First-principles data

ordered Mg0.5Zn0.5Se [P-4m2, tetragonal], point defect Cu_Mg, ordered alloy by DD-RSH-CAM (remark: this method missed its lab check on levels) => zero-phonon energy for hole capture at a centre of charge -1 2.28 eV, Franck–Condon shift for hole capture at charge -1 0.25 eV, mean phonon energy of the q → q + 1 hole-capture transition with q = -1 30 meV, lower-bound estimate of the Huang–Rhys parameter S for hole trapping in charge state -1 8.5, classical barrier ΔEb for non-radiative hole capture in the -1 charge state 4.07 eV, PL peak position for radiative hole capture by the -1 charge state 2.02 eV
free-standing rutile (P42/mnm) TiO2(110) slab with 6 cation layers, 2×1, no adsorbates, 1 Ba_Ti + 1 V_O / 38 Å², dopants mid-film by LDA on r2SCAN+rVV10 geometries (remark: not checked against measurements) => solution energy (taking up rock-salt BaO and giving off rutile TiO2) 0.875 eV per Ba, magnitude of the doping-induced change in the vacuum-level step 0.59 eV
Ru(0001), with a quarter layer of O in hcp hollows (2×2), band of the C-H stretch of CH3 bonded to N (the highest in wavenumber of 4 such; one mode per cell) at the reacting site after the step Hf(NMe2)4 → Hf(NMe2)3* + NMe2*, slab model with a cell area of 1.0 nm² by rev-vdW-DF2 (remark: such values missed their lab check in r2SCAN+rVV10; the product may have lower forms) => ν̃_harm 3013 cm-1
α-Al2O3, (Cu_i–Zn_Al) defect complex, charge +1, spin 1/2, about C1 symmetry, nucleus: O with 3 Al at 1.84 to 1.96 Å, 1 Cu at 2.09 Å and 1 Zn at 2.11 Å, 2.09 Å from the atom with the most spin by r2SCAN on HSE06 geometries => ¹⁷O nuclear quadrupole coupling e²Qq/h 1.48 MHz, integrated spin magnetization in the atom's Voronoi volume -0.005 electrons
a shorted capacitor of wurtzite Ga0.67Sc0.33N (0001) between Al-ended RuAl(001) electrodes, 8 cation planes thick, ordered alloy with zigzag chains of the rarer cation, CsCl-type RuAl strained to fit the film, abrupt single-domain model, at the interface that the polarization points toward by r2SCAN+rVV10 (remark: not checked against measurements) => interfacial Sc–Ru contact density (Sc in the film, Ru in the electrode) 2.3 per nm², smallest interatomic separation between film-side Sc and electrode-side Ru 3.72 angstrom, mean interfacial bond length between film Sc and electrode Ru 3.75 angstrom
V_O–2F complex near the Al2O3/4H-SiC(0001) interface, depth 0.8 Å from interface 1 into amorphous Al2O3, 4H-SiC Si face (0001) by r2SCAN (remark: one site in one model; a lower structure may be missing; includes a wider rearrangement of the stack; not checked against measurements) => binding energy (positive if bound) relative to 2 separate atoms of interstitial F 2.8 Å into the amorphous Al2O3 (Fermi level at the VBM of 4H-SiC) 2.79 eV
In-Ga-Zn oxide (amorphous, 4:1:1 metal atomic ratio), In atom (bonded to 5 O and 1 H; to 6 O without the defect; 1.97 Å from the defect) at an O vacancy with one H 3.7 Å away (charge -1; as H on metal; the missing O was bonded to 4 In; the metals nearest to the vacant site are Ga at 1.7 Å, In at 1.7 Å, In at 1.8 Å, In at 3.2 Å and Zn at 3.6 Å) by HSE06 on r2SCAN geometries (remark: such values missed their lab check, which had only other elements; a learned potential made the glass; it may ionize in a larger cell; metals trap two of the electrons, and in HSE06 such forms are almost never as stable as charge +1) => ¹¹⁵In NMR quadrupolar coupling parameter C_Q -196 MHz
amorphous In-Ga mixed oxide with a molar In-to-Ga ratio of 1:5, O atom (bonded to 1 In and 2 Ga; 3.82 Å from the defect) at interstitial H (charge +1; as a hydroxyl; nearest metals Ga at 2.3 Å, Ga at 2.5 Å, Ga at 2.6 Å, Ga at 3.0 Å and Ga at 3.2 Å) by LAK on r2SCAN geometries (remark: such values missed their lab check; a learned potential made the glass) => ¹⁷O NMR quadrupolar coupling parameter C_Q 4.61 MHz
hydroxylated monoclinic HfO2(-111), with 2.3 terminal OH and 2.3 bridging OH per nm², reaction O-H* + SnBr4 → O-SnBr3* + HBr (first ligand exchange), 1.31 nm² cell by rev-vdW-DF2//r2SCAN+rVV10 (remark: not checked against measurements) => pre-reaction adsorption energy (negative = energetically favorable) -1.42 eV, overall reaction energy ΔE (isolated reactants → isolated products) -0.21 eV, energy of reaction ΔEr at the most favourable site studied (reactants and products both separated) -0.38 eV, relative energy of the adsorbed product state before desorption (separated reactants = 0) -0.77 eV, energy change on desorption of the product molecule (adsorbed → gas) 0.56 eV
ZnInGaO4 [R3m, rhombohedral], point defect Sr_Zn, ordered host, 1×10²⁰ defects per cm³ in charge state 0 by PBEsol (partly with r2SCAN force constants) + T-matrix and Boltzmann transport (remark: the same calculation in r2SCAN missed its lab check; the real, disordered material conducts heat much less well) => mean phonon-defect scattering rate τ⁻¹ at a frequency of 0.5 THz 0.18 ns⁻¹, mean phonon-defect scattering rate τ⁻¹ at a frequency of 1 THz 4.5 ns⁻¹, mean phonon-defect scattering rate τ⁻¹ at a frequency of 1.5 THz 66 ns⁻¹, mean phonon-defect scattering rate τ⁻¹ at a frequency of 2 THz 170 ns⁻¹, mean phonon-defect scattering rate τ⁻¹ at a frequency of 3 THz 69 ns⁻¹, mean phonon-defect scattering rate τ⁻¹ at a frequency of 4 THz 40 ns⁻¹
CoAl [Pm-3m, cubic], under [110] uniaxial compressive stress by r2SCAN (remark: run without spin, though a magnetic state lies lower at the highest stress) => [001] lateral strain at a longitudinal compressive strain of 0.8% 0.3 %, [001] lateral strain at a longitudinal compressive strain of 2% 0.8 %, [001] lateral strain at a longitudinal compressive strain of 4% 1.8 %, [001] lateral strain at a longitudinal compressive strain of 6% 3.3 %, [001] lateral strain at a longitudinal compressive strain of 8% 5.0 %, [001] lateral strain at a longitudinal compressive strain of 10% 7.0 %
amorphous SiO2 with 4.1 OH per nm², band of the Hf-N stretch of N bonded to two C and Hf (mixed with the N-C stretch of CH2 bonded to C and N; the 2nd highest in wavenumber of 3 such; one mode per cell) at the reacting site after the step O-H* + Hf(NEtMe)4 → O-Hf(NEtMe)3* + HNEtMe, 1.5 nm² cell by r2SCAN+rVV10 (remark: such values missed their lab check in r2SCAN+rVV10; one small patch, and a learned potential made the glass; the product may have lower forms) => ν̃_harm 534 cm-1, harmonic wavenumber after deuteration (H → D) 481 cm-1
Cu on Si sites at the coincidence-matched interface of Ta-terminated WC-type TaN(0001) with B20 CoSi(001), area per solute 1.54 nm², supercell with 8:21 surface cells, rotation angle 0°, in-plane strains in TaN of -0.5% and -1.5% by RPBE (remark: not checked against measurements; an idealized interface, with no sites tried inside the TaN; the interface was relaxed in a higher electronic state) => lowest segregation energy, referenced to a substitutional site in bulk CoSi (negative values favour segregation) -0.75 eV
bare C-type In2O3(111), band of the antisymmetric Mo-O stretch of O bonded to In and Mo (2 modes per cell) at the reacting site after the step MoO2Cl2 → MoO2Cl* + Cl*, slab model with a cell area of 1.8 nm² by r2SCAN+rVV10 (remark: such values missed their lab check in r2SCAN+rVV10; other bonds also changed, which the equation doesn't show; noisy force constants; the product may have lower forms) => intensity-weighted harmonic frequency ΣI_iω_i/ΣI_i 879 cm-1
gas-phase dissociative ionization e⁻ + SiCl(NMe2)2 → SiCl(NMe2) + NMe2⁺ (rearranged) + 2 e⁻ by CCSD(T)//ωB97X-D3(BJ) (remark: not checked against measurements) => 0 K thermochemical limit for the reaction 7.68 eV
amorphous In-Zn mixed oxide with a molar In-to-Zn ratio of 2:1, In atom (bonded to 6 O; 3.94 Å from the defect) at an O vacancy holding one H (charge +1; as H on metal; the missing O was bonded to 3 In and 1 Zn; nearest metals Zn at 2.0 Å, In at 2.1 Å, In at 2.2 Å, In at 2.8 Å and In at 3.5 Å) by LAK on r2SCAN geometries (remark: such values missed their lab check, which had only other elements; a learned potential made the glass) => ¹¹⁵In NMR quadrupolar coupling parameter C_Q 221 MHz
monoclinic ZrO2, point defect Ni_Zr, μ_tot(q = 0) = 2 μB, μ_tot(q = -1) = 1 μB by r2SCAN + one-dimensional multiphonon theory with HSE06 coupling (remark: the same atoms are lower as another defect; the spin is unsure; the host also self-traps holes; from an extrapolated curve; near or past the s-wave limit, so it only shows fast capture; such values missed their lab check badly, and real capture can be far faster) => hole capture cross section by direct multiphonon emission at room temperature for the defect in charge state -1 1.8e-14 cm²
SiH2I2 adsorbed on a silicon-terminated Mo3Si(110) slab precovered with 14.8 fluorine atoms per nm², periodic surface cell of 1.35 square nanometres by rev-vdW-DF2 (remark: the surface itself rearranges; the layer rearranges into a lower form than its reference; an adsorbed state may be short-lived; it may split as it lands; may include a further rebuilding of the surface) => net Bader charge of the adsorbate 0.06 e, ΔΦ_ads 0.03 eV, largest harmonic frequency of the adsorbed species 2200 cm-1
4H-SiC [P63mc], S on C's site next to S on C's site, 4H polytype, charge +1, spin 1/2, on the hexagonal site of C and the quasi-cubic site of C, about Cs symmetry, nucleus: S with 4 Si at 2.12 to 2.29 Å, part of the defect, 2.29 Å from the atom with the most spin by HSE06 => ³³S quadrupolar coupling constant CQ 4.04 MHz, ηQ 0.06, integrated spin magnetization in the atom's Voronoi volume 0.019 electrons, PAW-sphere s spin population of the atom 0.008 electrons, atomic p spin population ρp (PAW sphere) 0.005 electrons, atomic d spin population ρd (PAW sphere) 0.002 electrons
cubic Sc2O3 [Ia-3], Zr on Sc's site next to interstitial H, in its lowest form at each charge by HSE06 (remark: the pair may not be bound; not checked against measurements) => ΔEf (q = +2, EF = E_VBM) at a hydrostatic volume change ΔV/V0 = -1.5% 87 meV, ΔEf (q = +2, EF = E_VBM) at a hydrostatic volume change ΔV/V0 = +1.5% -85 meV, formation energy relative to the unstrained crystal at -2% biaxial strain in the (001) plane, most stable orientation, defect charge +2, Fermi energy at the valence band edge 177 meV, formation energy relative to the unstrained crystal at +2% biaxial strain in the (001) plane, most stable orientation, defect charge +2, Fermi energy at the valence band edge 12 meV, change in defect formation energy at -1% strain under uniaxial stress along [110] for charge state +2, most favorable orientation, Fermi level at the VBM 26 meV, change in defect formation energy at +1% strain under uniaxial stress along [110] for charge state +2, most favorable orientation, Fermi level at the VBM -7 meV
an extra W atom in phosphosilicate glass with one P to eight Si, charge +3, Fermi level at mid-gap, mean over cells' lowest sites by HSE06 on r2SCAN geometries (remark: not checked against measurements; the glass is a bond-switching model) => solution energy relative to a free W atom -0.31 eV
wurtzite GaN [P63mc], Ca on Ga's site next to interstitial F, charge -1, spin 1/2, about C1 symmetry, nucleus: F with 3 Ga at 2.00 to 2.19 Å, 1 Ca at 2.19 Å and 1 N at 2.25 Å, part of the defect, 2.25 Å from the atom with the most spin by HSE06 (remark: in a test radical the isotropic part was over 25% off the all-electron value) => ¹⁹F isotropic hfc constant 79.3 MHz, ¹⁹F dipolar hyperfine coupling T (A∥ = A_iso + 2T) 75.7 MHz
argutite (GeO2), point defect Cr_Ge, charge -1, spin 3/2, about D2h symmetry by DD-PBE0 on HSE06 geometries => N↑ − N↓ summed over all Cr atoms 2.81 electrons, N↑ − N↓ summed over all Ge atoms 0.03 electrons, N↑ − N↓ summed over all O atoms 0.16 electrons
six-coordinated surface site of GaF3(01-12), top Ga atom (originally bonded to 6 F) carrying 3 hfac (the surface has 3 F fewer), in-plane supercell area: 2.01 nm2 by r2SCAN+rVV10 (remark: a state may be metastable) => Bader atomic charge of Ga 2.13 e, sum of the Bader charges of the ligands -1.97 e, Δz of the Ga atom (positive outward) 3.43 angstrom, minimum Ga-surface bond length 1.94 angstrom, remaining surface coordination of the Ga atom, ligands excluded 1